When a (010)-oriented CdCu₂GeS₃Te surface (space group Cm) (15.8 Å thick) is calculated with PBEsol, the conduction band minimum below the vacuum level is 4.55 eV.
We ran PBEsol on CoZn₃Te₄O₁₂ (space group P-1) and found that its average volume per atom is 11.8 A^3/atom.